First-principles data

| Compound | Method | Remark | Result |
|---|---|---|---|
| CH₃CH₂CH₃(ads) → CH₃CH₂CH₂(ads) + H(ads) on NiSi(111) with mixed Ni/Si termination | r2SCAN+rVV10//rev-vdW-DF2 | the same calculation in rev-vdW-DF2 missed its lab check | ETS − EIS, with the adsorbed reactant as initial state 1.05 eV; saddle-point energy with respect to the gaseous reactant 0.70 eV |
| Ir(CO)₂(ads) → Ir(CO)(ads) + CO(ads) on Ir(211) | rev-vdW-DF2 | this method missed its lab check | ETS − EIS, with the adsorbed reactant as initial state 0.08 eV |